First-principles data

Compound, System, Functional, Remark, "lg(kf/s⁻¹), ZPE-corrected, at 125 °C", "lg(kf/s⁻¹), ZPE-corrected, at 400 °C"
an O vacancy near the interface of SiO2 on the polar faces of 4H-SiC, "3.1 Å into the amorphous SiO2 from interface 1, the Si face, (0001), of 4H-SiC against SiO2, total charge 0, reaction: Si-Si + NH3 → Si-NH2 + H-Si", RPBE + transition-state theory with a kT/h prefactor, one path at one site in one model; the bonds that change differ from those named; an end point may not be fully relaxed; the reactants have a lower arrangement; not checked against measurements, -1.1, 4.8